First-principles data

Task: estimate the ωB97M-V//ωB97X-D3(BJ) result for the production of OH⁻ plus GeCl3 by dissociative attachment of a free electron to vapor-phase GeCl3(OH) (remark: not checked against measurements).
Answer: thermochemical threshold Eth(0 K) 2.41 eV

Q: What does CCSD(T)//ωB97X-D3(BJ) give for the electron-impact fragmentation of SbCl2Br gas into the cation SbClBr⁺ and the atomic anion Cl⁻ (remark: not checked against measurements)?
A: The thermochemical threshold Eth(0 K) is 7.96 eV.

Q: What does B2GP-PLYP-D3(BJ)//ωB97X-D3(BJ) give for the gas-phase ion-pair formation e⁻ + WCpH → WH⁺ + Cp⁻ + e⁻ (remark: not checked against measurements)?
A: The thermochemical threshold Eth(0 K) is 10.52 eV.

Q: What does r²SCAN-D4//ωB97X-D3(BJ) give for the gas-phase dissociative ionization e⁻ + AlMe(O2CH) → Al(O2CH) + CH3⁺ + 2 e⁻ (remark: not checked against measurements)?
A: The thermochemical threshold Eth(0 K) is 12.16 eV.